First-principles data

When Nd₆IrO₁₂ (No. 148) (gap: own, wavelength: 365, period: 100, width: 30, height: 150) is calculated with r²SCAN, with independent particles, the n (film, λ = 365 nm) is 1.93 and the film extinction coefficient at 365 nm is 0.11. We ran DFT (r2SCAN) on BiMoO₄ (No. 2) and found that its bulk modulus is 78 GPa. We ran DD-r²SCANH with spin-orbit coupling on Aurivillius-phase barium bismuth tantalate (No. 139) and found that its E_g^dir − E_g (DD-r2SCANH) is 0.25 eV. When indium monosulfide (No. 194) is calculated with DFT (r2SCAN), the calculated smallest direct band-gap energy E_g,dir is 1.34 eV. Experimentally, InS (β, orthorhombic) has a smallest direct gap of 2.58 eV. When C₆O₂N₄F₆ (101̄) (No. 14) is calculated with r²SCAN+rVV10, the specific surface energy is 0.1 J/m². We ran r²SCAN+rVV10 on In₅SnSb₃Te (401) (No. 20) and found that its specific surface energy is 0.6 J/m². We ran DFT (r2SCAN) on Y₃GeN₂ (No. 194) and found that its bulk modulus is 125 GPa. We ran DFT (r2SCAN) on the (100) surface of NiRhGe4 (P4/mmm) (no spin) and found that its work function φ is 4.7 eV. We ran DFT (r2SCAN) on Fe₈Al₃ (No. 166) (wavelength: 633, thickness: 10) and found that its volume-normalized absorption cross-section of a small spherical particle in water, averaged over λ = 400–700 nm is 17.6 μm² per μm³, its volume-normalized absorption cross-section of a small spherical particle in water, averaged over λ = 700–1350 nm is 6.53 μm² per μm³ and its mean imaginary relative permittivity ε″ due to interband transitions in the 800–2500 nm range is 16.9. We ran r²SCAN+rVV10 on RbBiTe2 (R-3m) and found that its a-axis lattice thermal conductivity at 300 K (r2SCAN, phonon BTE) is 1.71 W/m-K, its BTE-calculated b-direction phonon thermal conductivity κ_ph at 300 K in r2SCAN is 1.71 W/m-K, its c-axis lattice thermal conductivity at 300 K from the Boltzmann transport equation with r2SCAN is 1.45 W/m-K, its Λ at κ_cum/κ_L = 0.5 (r2SCAN phonon BTE, 300 K) is 9.4 nm, its κ_L (avg., isotopically pure, 300 K, r2SCAN-BTE) is 1.63 W/m-K and its proportion of heat-carrying phonon scattering due to four-phonon interactions in an r2SCAN BTE calculation at 300 K is 11.9 %. When CuInSeS (No. 24) (gap: HSE06, wavelength: 1310, thickness: 500) is calculated with an independent-particle absorption spectrum (r²SCAN, shifted to HSE06's gap), the calculated blueshift of the optical absorption onset from the electronic band gap is 0.04 eV, the optical constant n at 1310 nm is 2.98 and the birefringence (λ = 1310 nm) is 0.058. We ran DFT (r2SCAN) on half-Heusler lithium zinc arsenide and found that its shear elastic modulus is 47 GPa and its elastic modulus (E) is 112 GPa. We ran DFT (r2SCAN) on V₇Co₆ (No. 166) and found that its calculated bandgap energy is 0.0 eV. We ran r²SCAN+U on CeNiTeO₆ (No. 102) and found that its volume per atom is 13 Å^3/atom. We ran anisotropic Eliashberg theory in r²SCAN on Y₃MgN (No. 221) and found that its anisotropic Eliashberg T_c (r2SCAN, with any spin-orbit correction) is 0.0 K. When ordered BeSiAs₁.₅P₀.₅ (No. 5) is calculated with r²SCAN, from the elastic constants, the longitudinal sound velocity v_l (polycrystalline average) is 6.83 km s⁻¹, the shear-wave speed in the polycrystal is 4.23 km s⁻¹ and the Debye temperature (T_D) derived from the elastic tensor is 523 K. When Sc₄TiN₅ (No. 87) is calculated with DFT-PBEsol, the magnetic moment is 0.0 Bohr magnetons per atom. When LiLuTeS (No. 160) is calculated with DFT (r2SCAN), the theoretical density is 6.06 g cm⁻³, the energy above the convex hull of competing phases is 53 meV atom⁻¹ and the cohesive energy of the solid is 4.51 eV atom⁻¹. When Hf₃C₂As (No. 194) (wavelength: 550, thickness: 10) is calculated with r²SCAN, for the best-conducting or the mean polarisation (remark: above a zero of ε1 at 1.33 eV that is too damped to count), the energy of the lowest-lying plasmon mode for the most conducting or the mean polarization is 20.93 eV. When ScMgIn (No. 189) is calculated with r²SCAN+rVV10, from the Fermi surface, the average unscreened plasma frequency is 1.80 eV. We ran DFT (r2SCAN) on Pb₃ZnTa₂O₉ (No. 8) and found that its formation energy from the elements is -2.2 eV atom⁻¹. We ran r²SCAN, from the optical spectrum on nickel(III) oxide (No. 167) and found that its plasma frequency ω_p of the free electrons is 2.21 eV. When PrRuSn (No. 62) is calculated with Meep, on r²SCAN, the extinction ratio of the wire grid at 365 nm is 32.2 dB and the WGP transmittance at 365 nm is 65 %. When Th₂Se₅ (No. 60) is calculated with strained cells' levels (r²SCAN, without spin-orbit coupling), the deformation potential constant for holes is 5.5 eV.